Calculated properties

Within r²SCAN+rVV10, InGa2AlO6 (R3) is found to have an energy of mixing from In3AlO6 and Ga3AlO6 in the R3 structure of 18.58 meV/atom.